Within TM, a (100) slab of AsSTh [P4/nmm] (6.0 Å slab) is found to have a workfunction of 3.41 eV.
Within v2-sregTM, the (110) surface of Sn5Te6 [C2/m] (18.6 Å film) is found to have a workfunction of 4.70 eV.